Calculated properties

r²SCAN+D3(BJ)-ATM gives CdPt₄ [R3̄m, No. 166] a cell volume per atom of 15.8 Å^3/atom.

HSE predicts that HfSn₂ [Cmcm, No. 63] has a cell volume per atom of 22.6 Å^3/atom.

GGA-PBEsol gives ordered In₀.₅Ga₀.₅Ni [P4/mmm, No. 123] a cell volume per atom of 13.4 Å^3/atom.

GAM predicts that AsCdSbSn [Cm, No. 8] has a cell volume per atom of 34.8 Å^3/atom.

PET-OMat-S (machine-learned potential) predicts that Ir₂NiW [P4/mmm, No. 123] has a cell volume per atom of 14.0 Å^3/atom.

OFR2 predicts that Sc2AuAg [P4/mmm] has a cell volume per atom of 19.2 Å^3/atom.

DFT-LDA gives BrCl₅GaGeNa [P1, No. 1] a cell volume per atom of 23.4 Å^3/atom.

HISS gives AgCuCdSnSeS3 [P1] (-1.5% biaxial strain in the (010) plane) a cell volume per atom of 23.3 Å^3/atom.